crystal & system & theory & remark & log10 of the forward rate constant in s⁻¹ (200 °C) & log10 of the forward rate constant in s⁻¹ (300 °C) & log10 of the forward rate constant in s⁻¹ (400 °C) & log10 of the backward rate constant in s⁻¹ (300 °C, per site at unit coverages) & log10 of the reaction probability per collision from the gas (300 °C, if the layer doesn't block it) \\
\hline
H$_2$_ads → 2 H_ads on Rh(111) (NH precoverage = 7.9 nm⁻²) & 1.01 nm² cell & harmonic transition-state theory on rev-vdW-DF2 & this method missed its lab check on clean surfaces' barriers; the layer rearranges into a higher form than its reference, and a lower one may exist & 8.1 & 8.6 & 9.0 & 10.2 & -3.9 \\